Computed values

Q: What does HSE06 hybrid DFT give for U<sub>2</sub>CeRb<sub>3</sub>O<sub>9</sub> (space group P3m1)?
A: The computed band-gap energy is 2.86 eV.

Experimentally, RuO2 (P42/mnm) has a band gap of 0 eV (rutile, metallic, no gap).
Q: What does HSE06 hybrid DFT give for RuO2 (space group P42/mnm)?
A: The computed band-gap energy is 0.61 eV.

Q: What does HSE06 hybrid DFT give for CdAgCsCl<sub>4</sub> (space group P2<sub>1</sub>/m)?
A: The computed band-gap energy is 3.84 eV.

Q: What does HSE06 hybrid DFT give for Sr2CdRhO6 (space group P21/c)?
A: The computed band-gap energy is 1.56 eV.

Q: What does HSE06 hybrid DFT give for indium tellurate (space group P4<sub>2</sub>/mnm)?
A: The computed band-gap energy is 2.45 eV.

Q: What does r2SCAN+rVV10 give for La<sub>2</sub>ICl<sub>5</sub> (space group Pm)?
A: The computed band-gap energy is 3.65 eV.

Task: estimate the r2SCAN+rVV10 result for C<sub>6</sub>H<sub>14</sub>N<sub>8</sub>NiO<sub>2</sub> (space group P2<sub>1</sub>/c).
Answer: computed band-gap energy 1.46 eV

Q: What does HSE06 hybrid DFT give for MgCdS2 (space group P4/mmm)?
A: The computed band-gap energy is 1.23 eV.

Task: estimate the HSE06 hybrid DFT result for C<sub>8</sub>H<sub>10</sub>N<sub>2</sub>OS (space group P-1).
Answer: computed band-gap energy 4.35 eV

Q: What does HSE06 hybrid DFT give for Tl2Pu2TiS6 (space group C2/m)?
A: The computed band-gap energy is 1.16 eV.

Q: What does r2SCAN meta-GGA give for Y3In2Al (space group Cmmm)?
A: The computed band-gap energy is 0.00 eV.

Task: estimate the HSE06 hybrid DFT result for PuH<sub>2</sub>P<sub>2</sub>O<sub>6</sub> (space group P-3m1).
Answer: computed band-gap energy 3.47 eV